DFT-PBEsol gives the cadmium zinc oxide CdZnO2 (P3m1) (+2% uniaxial strain along [0001]) a calculated bandgap energy of 0.00 eV.
RPBE gives the magnesium aluminum arsenide Mg10AlAs (Amm2) a D(E) averaged from about 0.4 eV below to about 0.4 eV above E_F of 0.379 states/eV per atom.